Simulation summary

1. CuIn6Sr in P4/mmm, tetragonal: r2SCAN meta-GGA Sr 4d partial density of states at the Fermi level per eV per Sr atom 0.23, Cu 3d partial density of states at the Fermi level per eV per Cu atom 0.045, In 5s partial density of states at the Fermi level per eV per In atom 0.057, In 5p partial density of states at the Fermi level per eV per In atom 0.20